When Al(CH2CHCH2)I2* → AlI2* + CH2CHCH2* on Al-terminated NiAl(100) is calculated with rev-vdW-DF2 (remark: this method missed its lab check), the forward activation barrier from the adsorbed reactant is 0.41 eV and the energy of the activated complex relative to the reactant in the gas phase is -3.35 eV. When a short-circuited TiN(111)/Al0.67Sc0.33N(0001)/TiN(111) capacitor with a wurtzite film and Ti-terminated electrodes (8 cation planes thick, ordered alloy with zigzag chains of the rarer cation, rock-salt TiN strained to fit the film, abrupt single-domain model, with Ru in place of the metal of the electrode's first plane at its top interface, polarized away from the top interface, planes counted from the interface that the polarization points away from) is calculated with r²SCAN+rVV10 (remark: not checked against measurements; the electrode is strained by up to 5.6%; an electrode reconstructed), the out-of-plane polar cation–anion displacement in cation layer 7 is 0.50 angstrom and the out-of-plane polar cation–anion displacement in cation layer 8 is 0.53 angstrom. We ran DFT (LDA) on ZrSSe on PtSe2 with the Se plane at the interface (Se-Zr-S upward), sliding from AbC AbC to AbC BcA stacking (sites labeled bottom to top, uppercase for anions and lowercase for cations, strained to the same lattice parameter) (remark: not checked against measurements; rough, as the gap is nearly or fully closed; the LDA lacks long-range dispersion) and found that its interlayer binding energy for AbC AbC stacking is 16.66 meV/Å^2. We ran hybrid DFT (HSE06) on helium in an interstitial position (He_i) in BN (F-43m) (most stable configuration on the diffusion path) (remark: not checked against measurements) and found that its V_rel (q = 0) is 3.9 Å³. We ran r²SCAN+rVV10 on a surface Zr atom (bonded to 6 O, and to Cl of the adsorbate; 1.6 Å below the adsorbate-free surface's top heavy atom) beside the adsorbed product of the step O-H* + O-HfCl3* → (O)2HfCl2* + HCl (earlier: HfCl4 binds at O-H and loses Cl as HCl) on monoclinic ZrO2(-111) hydroxylated to 4.5 bridged OH groups/nm² (surface concentration Γ = 0.75 nm⁻²) (remark: the product may have lower forms) and found that its shortest Zr–O bond is 2.03 angstrom, its longest Zr–O bond length is 2.33 angstrom and its r(Zr_surf–Cl_ads) is 2.77 angstrom. We ran r²SCAN+rVV10 on the reaction Y-O-H* + ZrCl4 → Y-O-ZrCl3* + HCl (next cycle's ligand exchange; following O-H* + YCp3 → O-Y(C5H5)2* + CpH and then O-Y(C5H5)2* + H2O → O-Y(C5H5)(OH)* + CpH and then O-Y(C5H5)(OH)* + H2O → O-Y(OH)2* + CpH; the grafted Y is bonded to three O and one OH of the surface) on α-cristobalite SiO2(101) surface with 4.9 single silanol groups/nm² (A_cell = 1.63 nm²) (remark: a surface group had already gained or lost an atom, unlike in the equation; the starting fragment isn't quite the equation's; charges from the smooth valence density) and found that its AIM charge of the reacting O atom in the transition structure is -1.29 e, its AIM charge of the reacting H atom in the transition structure is 0.61 e, its AIM charge of the reacting Zr atom in the transition structure is 2.46 e and its AIM charge of the reacting Cl atom in the transition structure is -0.70 e. When the reaction Rh(MeCp)(chd)* → Rh(chd)* + (MeCp)* on Rh(211) precovered with 11.2 H per nm² (1.78 nm² cell, chd: 1,3-cyclohexadiene) is calculated with rev-vdW-DF2 (remark: this method missed its lab check on clean surfaces' barriers; an adsorbate's ring lies on the surface, and has nearly left its metal), the forward activation barrier from the adsorbed reactant is 0.23 eV. When neutral aqueous hydrolysis of AlF2(H2O)–NHAl(OH)2(H2O) (a cluster mimicking AlN) at the Al–N bond (hydrolytic cleavage in neat water with 3 additional explicit waters) is calculated with B3LYP-D4/C-PCM (remark: this method missed its lab check; the metal has fewer neighbors than in many solids, so may react far more easily than its film; the metal may hold too few waters; ωB97M-V's barriers on metals are below measured ones; forms with a further bridge, which can be much lower, were left out), the Gibbs free energy at 25 °C of the upper point relative to the lower point (points taken from the ωB97M-V barrier) is 44.4 kJ/mol. When the (010) 180° domain wall in orthorhombic Pca21 HfO2 (tetragonal pattern unchanged across the wall, polar layers staggered by half a cell, nonpolar axes a and b strained by +1.5% and 0%, respectively) is calculated with HSE06 on r²SCAN+rVV10 geometries (remark: not checked against measurements), the theoretical VBM–CBM gap (of a single domain, on the supercell's k-mesh) is 6.11 eV, the theoretical VBM–CBM gap (with the walls, on the supercell's k-mesh) is 6.07 eV, the valence band maximum relative to that of a single domain is 0.06 eV and the Ec − Ec(single domain) is 0.01 eV. When N substituting for Si near the interface between Si3N4 and Si(001) (z = 4.3 Å into Si, with z = 0 at interface 1) is calculated with DFT (r2SCAN) (remark: one site in one model; the same calculation in HSE06 missed its lab check), the Et − Ev (+1/-1), Si is 0.71 eV. When one impact of a neutral 35 eV Ar atom on surface obtained by adding 10.2 Cl atoms per nm² to pristine Si(100) with tilted dimers in p(2×2) order (polar angle 0°, aim 0.1 Å from highest Si, trajectory clearing Cl at 1.0 Å above the top by 1.85 Å and Si at the top by 0.10 Å, T_slab = 0 K, at F_max on the projectile) is calculated with DFT (r2SCAN) (remark: not checked against measurements; one trajectory, not a mean), the potential energy U, with U = 0 for the slab at rest and the projectile infinitely far away is 20.65 eV. When the second intermediate in the aqueous cleavage of the Si-O bond of Si(OSiH3)2(O⁻)-OSiH3 (a cluster model of SiO2 in an alkali) by acid hydrolysis with H3O⁺ (3 further explicit waters, etchant at 1 mol/L, associative path; at this point: adduct) is calculated with ωB97M-V/SMD//B3LYP-D4, the bond order (Wiberg) of the Si–O linkage to the departing fragment is 0.48, the IAO net charge q(Si) of the central atom is 1.85 e and the IAO charge q(O) of the leaving atom is -0.98 e.